Simulation summary

hydroxylated (-111) surface of monoclinic HfO2, bearing 2.3 terminal and 2.3 bridging OH groups per square nanometre, reaction O-Ti(OiPr)3* + H2O → O-Ti(OH)(OiPr)2* + iPrOH (co-reactant's ligand exchange; following O-H* + Ti(OiPr)4 → O-Ti(OiPr)3* + iPrOH; the grafted Ti is bonded to two O of the surface), surface supercell of 1.31 nm²
functional: r2SCAN+rVV10
q_B(reacting Hf, TS): 2.75 e
q_B(reacting Ti, TS): 2.25 e
q_B(reacting H, TS): 0.64 e